Calculated properties

r2SCAN+rVV10 gives the band of the rock of CH3 bonded to Si (mixed with the antisymmetric Si-C stretch of CH3 bonded to Si; motion of the slab's own bonds; the 3rd highest in wavenumber of 3 such; 2 modes per cell) at the reacting site after the step O-H* + SiMe3(NMe2) → O-SiMe3* + HNMe2 on α-quartz SiO2(10-10) with a vicinal OH density of 7.6 per nm² (computational cell 1.3 nm² in area) (remark: the product may have lower forms; less sure, as it couples to atoms that were held) a share of the named motion in the band of 57 %.